Simulation summary

r²SCAN+U gives Fe$_3$AsO$_6$ (space group R3) a G of 12 GPa and a Young's modulus (Y) of 32 GPa.

r²SCAN+rVV10 gives IrMoO$_5$ (space group I4/mmm) a net spin moment of 0.00 Bohr magnetons per atom.

DFT-r2SCAN gives BaCr2Te4 (space group R-3m) a mass density of 5.83 g cm⁻³, a signed distance to the hull of all other phases (positive above) of 186 meV/atom, an atomisation energy per atom of 3.33 eV per atom and a density of states at the Fermi energy of 0.18 per eV per atom.

DFT-r2SCAN gives Pd$_5$Te (space group C2/m) a net spin moment of 0.00 Bohr magnetons per atom.